Computed values

| crystal | space group | case | experimental value | theory | remark | static dielectric constant |
|---|---|---|---|---|---|---|
| Na2Al2PoTe3 | Fmm2 | - | - | PBEsol | doubtful | 16.5 |
| LiS | P-1, no. 2 | - | - | PBEsol | - | 9.9 |
| LaLuCu2O2Se2 | P4mm, no. 99 | +2% biaxial strain in the (100) plane | - | r²SCAN | doubtful | 25.0 |
| ZnSiO3 | R3c | - | - | PBEsol | - | 24.3 |
| KTaO3 | Pm-3m | started as P4mm | static permittivity = 238 (single crystal, 297 K, at 3 GHz) | PBEsol | doubtful: two programs disagree under PBEsol | 694.8 |
| RaZrO3 | Pm-3m, no. 221 | - | - | PBEsol | - | 53.1 |
| RbYSTe | R3m, no. 160 | on the lattice of CsYSTe | - | PBEsol | - | 14.5 |
| MgCd2S3 | P-3m1, no. 164 | +3% biaxial strain in the (0001) plane | - | PBEsol | - | 30.2 |
| BaSiF6 | Fm-3m, no. 225 | - | - | LDA | - | 4.5 |
| NaGaIn2I6 | R-3, no. 148 | - | - | PBEsol | doubtful | 16.2 |
| CdIn2SiO6 | R3, no. 146 | - | - | r²SCAN | - | 13.6 |
| MgGeAsP | I212121 | - | - | PBEsol | doubtful | 13.2 |
| BeZn4SeTe4 | Imm2, no. 44 | +1.5% biaxial strain in the (100) plane | - | r²SCAN | - | 10.3 |
| Sr2MgSb2 | Cmc21, no. 36 | - | - | PBEsol | doubtful | 16.3 |
| K2AsF5 | I4mm | - | - | LDA | - | 6.8 |
| YSc3O8 | Cm, no. 8 | - | - | PBEsol | - | 13.3 |
| PbBiVO5 | P-1, no. 2 | at 2.5 GPa | - | PBEsol | - | 26.1 |
| alpha-cristobalite GaPO4 | - | - | GaPO4 (low-temperature form, point group 32, P3121): static permittivity = 6.1 (single crystal, along a, 298 K, unclamped, at 1 kHz) | r²SCAN | - | 4.7 |
| AlSb | F-43m, no. 216 | -0.75% biaxial strain in the (110) plane | unstrained AlSb (F-43m): static permittivity = 11 (300 K) | r²SCAN | - | 11.4 |
| K2AgSb | Cmcm, no. 63 | -2.25% uniaxial strain along [100] | - | r²SCAN | - | 10.5 |
| LaYV2O8 | I-4m2, no. 119 | - | - | r²SCAN | - | 12.0 |
| TiSi4C5 | I-4, no. 82 | +2.4% biaxial strain in the (001) plane | - | PBEsol | - | 14.5 |
| LaY2LuO6 | P3m1, no. 156 | - | - | PBEsol | - | 21.9 |
| GaTaO4 | F-43m, no. 216 | - | - | r²SCAN | - | 3.8 |